Calculated properties

According to r2SCAN, Hf substituting for Sc in YScTa2O8 [P2] (1 in 4) has a net spin magnetic moment per cell of 1 μB and a highest spin magnetic moment among all atomic sites of 0.078 μB.

At the PBEsol level, the (100) surface of Fe3NiP2 [Pmn21] (7.0 Å film) shows a mean nearest-neighbor separation of 2.210 Å, a vertical distance between the film's topmost and bottommost nuclei of 5.979 Å and a closest atom–atom distance of 2.174 Å.

At the MACE-MPA-0 (machine-learned potential) level, BSbO4 [I-4] shows a formation energy per atom of -1.81 eV per atom.

At the PW91 level, W substituting for Cu in Cu [Fm-3m] (1 in 27) shows an electronic density of states near the Fermi level (within about 0.4 eV) of 0.469 states/eV per atom.

According to PBEsol, a Cu_Pb center in PbSnSSe [R3m] (1 in 7) has a substitution energy E_sub of 1.33 eV.

According to r²SCAN+rVV10, ZrSnS4 [P2/m] has a calculated largest Eg near the Fermi energy of 0.256 eV and a calculated occupied-unoccupied gap of 0.256 eV.

At the PBEsol level, the (100) surface of HfTi2 [C2/m] (9.7 Å film) shows an E_vac − EF of 4.34 eV.

At the HSE06 level, the (1 1 1) facet of Si (9.4 Å film, hydrogen-capped) shows an E_vac − E_CBM of 3.42 eV.

According to r2SCAN, the (001) surface of FeTi2S4 [C2/m] (10.0 Å film) (remark: doubtful: it includes the strain energy of another functional's geometry) has a γ_surf of 1.77 J/m2.

At the r2SCAN level, the (11-20) surface of MoSiC2 [P63mc] (6.1 Å film) shows an E_vac − EF of 4.77 eV.

At the PET-OMat-S (machine-learned potential) level, the (111) surface of AuGa2 [Fm-3m] (14.3 Å film) shows a γ_surf of 0.51 J/m2.

According to BLYP, A15 Nb3Ga (remark: doubtful: it includes the strain energy of another functional's geometry) has a formation energy per atom of -0.09 eV per atom.

At the rev-vdW-DF2 level, a neutral C vacancy (site 1 of 2) in WC [R3m] (28-atom cell, C-rich) shows a defect formation enthalpy ΔHf of 0.02 eV.

At the PBEsol level, Hf substituting for Ta in CrTaO4 [Cmmm] (under -3% of biaxial strain in the (001) plane ({001} on the underlying tetragonal axes), 1 in 4) (remark: doubtful: it includes the strain energy of another functional's geometry) shows a substitution energy E_sub of -1.39 eV.

At the PBEsol level, BaMg2Zn2Si3 [P-4m2] shows an electronic density of states near the Fermi level (within about 0.4 eV) of 0.180 states/eV per atom.

According to r²SCAN+rVV10, P substituting for N in ZrN [P63/mmc] (25% P) has an electronic density of states near the Fermi level (within about 0.4 eV) of 0.395 states/eV per atom.

At the PBEsol level, the (0 1 0) facet of Pd5PtGe3 [Amm2] (11.5 Å film) shows a calculated band-gap energy of 0.00 eV.

According to PBEsol, Mn2Pt2SnSb [R3m] has an electronic density of states near the Fermi level (within about 0.4 eV) of 0.397 states/eV per atom, an electron spin polarization in an energy window around EF of 23.99 % and a highest spin magnetic moment among all atomic sites of 3.670 μB.

According to r2SCAN, the (1 0 0) facet of C54 TiGe2 [Fddd] (3.7 Å film) (remark: doubtful: it includes the strain energy of another functional's geometry) has a γ_surf of 1.45 J/m2.

At the PBEsol level, a V_O^0 center in rutile SnO2 (24-atom cell) shows an average displacement of first-nearest-neighbor atoms away from the defect site of -0.061 Å and a maximum host-atom displacement Δr_max of 0.077 Å.

According to HSEsol, a (11-20) film of Bi (about 14 Å thick) (remark: doubtful: this k-mesh is coarse for a metal) has an E_vac − EF of 4.26 eV.

At the PW91 level, the (0 1 0) facet of monoclinic HfO2 (7.8 Å film) (remark: doubtful: the cell's symmetry or starting geometry may have kept it from a lower structure) shows an ionization energy of 3.87 eV.

According to PBE, Pd4Au3Ag2In3 [Imm2] has a calculated band-gap energy of 0.00 eV.

At the PBE+D3 level, a Te_P center (site 1 of 2) in ordered Ga0.2Al0.8P0.4Sb0.6 [Cm] (1 in 6) (remark: doubtful) shows a net spin magnetic moment per cell of 0.000 μB and a highest spin magnetic moment among all atomic sites of 0.000 μB.

At the PBE level, the (0 0 1) facet of rock-salt AgCl (16.8 Å film) shows a mean nearest-neighbor separation of 2.787 Å, a vertical distance between the film's topmost and bottommost nuclei of 14.21 Å and a closest atom–atom distance of 2.755 Å.

At the r²SCAN+rVV10 level, a Cu_Cd center in MgCdZnO3 [Imm2] (1 in 5) shows a net spin magnetic moment per cell of 1 μB and a highest spin magnetic moment among all atomic sites of 0.646 μB.

At the PBEsol+D3 level, a sheet of SbGaSe2Te [R3m] (2 layers) (remark: doubtful: it includes the strain energy of another functional's geometry) shows a cleavage energy of 0.53 J/m2.

According to PBE, the (10-11) facet of C [R-3] (10.3 Å film, hydrogen-capped) has an E_vac − E_CBM of 0.40 eV.

According to PET-OMat-S (machine-learned potential), the (10-10) surface of TiSe [P63/mmc] (11.6 Å film) has a γ_surf of 0.65 J/m2.

According to PBE, a V_La^0 center in La2BiO2 [I4/mmm] (25-atom cell) (remark: doubtful: the average over energy may be far from the value at the Fermi level itself, and can even change the other way) has an electronic density of states near the Fermi level (within about 0.4 eV) of 0.290 states/eV per atom.

According to PBE, the (1 1 1) facet of α-Ta (12.5 Å film) has a γ_surf of 2.73 J/m2. In experiments on Ta (bcc, Im-3m), the mean surface energy is 2.8 J/m².

At the PBEsol level, a V_N^0 center (site 3 of 4) in SiGe2N4 [P21/m] (28-atom cell) (remark: doubtful) shows a net spin magnetic moment per cell of 0.333 μB and a highest spin magnetic moment among all atomic sites of 0.050 μB.